Computed values

PBEsol + Landauer transport run on Ti at the Σ3(111)[1-10] coherent twin boundary in fcc Al, on Al sites, solute coverage 7.24 atoms/nm² (remark: the same calculation in r2SCAN missed its lab check on pure metals' clean boundaries; the solute hardly binds there; the solute's site lies off the boundary plane; may not be converged) finished: change in specific resistance relative to the clean grain boundary = 0.717 fΩ m², specific resistance = 0.849 fΩ m², mean electron reflectivity = 55.5 %, Landauer G/A = 0.6545 ×10¹⁵ S/m²
LAK + Landauer transport run on fcc Ir Σ7(321)[-111] symmetric tilt GB with Ta solute, on Ir sites, solute coverage 1.21 atoms/nm² (remark: the same calculation in r2SCAN missed its lab check on pure metals' clean boundaries; may not be converged) finished: change in specific resistance relative to the clean grain boundary = 0.034 fΩ m², specific resistance = 0.850 fΩ m², mean electron reflectivity = 62.6 %, Landauer G/A = 0.7365 ×10¹⁵ S/m²
r²SCAN + Landauer transport run on Zn at the Σ5 (310)[001] symmetric tilt grain boundary in fcc Rh, substituting for Rh, 4.38 solute atoms per nm² (remark: this method missed its lab check on pure metals' clean boundaries; may not be converged) finished: change in specific resistance relative to the clean grain boundary = 0.155 fΩ m², specific resistance = 0.680 fΩ m², mean electron reflectivity = 61.7 %, Landauer G/A = 0.9068 ×10¹⁵ S/m²
PBEsol + Landauer transport run on Si at the Σ3 (112)[1-10] symmetric tilt grain boundary (coherent twin) in bcc W, on W sites, solute coverage 1.36 atoms/nm² (remark: the same calculation in r2SCAN missed its lab check on pure metals' clean boundaries; the functionals differ widely on the added resistance; may not be converged) finished: change in specific resistance relative to the clean grain boundary = 0.149 fΩ m², specific resistance = 1.11 fΩ m², mean electron reflectivity = 50.6 %, Landauer G/A = 0.4550 ×10¹⁵ S/m²
PBEsol + Landauer transport run on Mn_Co substitutional defect at the Σ9 (221)/[1-10] symmetric tilt GB in fluorite CoSi2, 0.79 solute atoms/nm² (remark: the same calculation in r2SCAN missed its lab check on pure metals' clean boundaries; a lower, rearranged form isn't counted; what a magnetic solute adds depends strongly on the functional; the functionals differ on the solute's moment; may not be converged; its magnetic state is unsure) finished: change in specific resistance relative to the clean grain boundary = -0.2 fΩ m², specific resistance = 1.69 fΩ m², mean electron reflectivity = 58.1 %, Landauer G/A = 0.3437 ×10¹⁵ S/m²
PBEsol + Landauer transport run on Ti at the Σ7 (111) twist grain boundary of fcc Cu, on Cu sites, solute coverage 0.86 atoms/nm² (remark: the same calculation in r2SCAN missed its lab check on pure metals' clean boundaries; the solute changed the boundary's structure; may not be converged) finished: change in specific resistance relative to the clean grain boundary = 0.079 fΩ m², specific resistance = 0.185 fΩ m², mean electron reflectivity = 17.1 %, Landauer G/A = 0.9247 ×10¹⁵ S/m²
r²SCAN + Landauer transport run on bcc-Mo Σ5 (001) twist grain boundary containing Cu, on Mo sites, solute coverage 2.01 atoms/nm² (remark: this method missed its lab check on pure metals' clean boundaries; may not be converged) finished: change in specific resistance relative to the clean grain boundary = -0.030 fΩ m², specific resistance = 1.08 fΩ m², mean electron reflectivity = 57.2 %, Landauer G/A = 0.5279 ×10¹⁵ S/m²
LAK + Landauer transport run on Ru substituting for Ni at the (101) twin boundary in MnP-type NiSi, 0.99 solute atoms per nm² (remark: the same calculation in r2SCAN missed its lab check on pure metals' clean boundaries; a lower structure may exist; the solute hardly binds there; the solute's site lies off the boundary plane; may not be converged) finished: change in specific resistance relative to the clean grain boundary = 0.42 fΩ m², specific resistance = 2.17 fΩ m², mean electron reflectivity = 57.3 %, Landauer G/A = 0.2641 ×10¹⁵ S/m²